| compound | symmetry | system | theory | remark | γ_surf [J/m²] |
|---|---|---|---|---|---|
| Li3Mg2Ni2RuO8 | Cmm2 | (010) surface | r2SCAN+U | may be polar | 1.26 |
| ordered Zr0.5Ti0.5CrAs(011) | Pmc21, orthorhombic | - | DFT (r2SCAN) | - | 1.67 |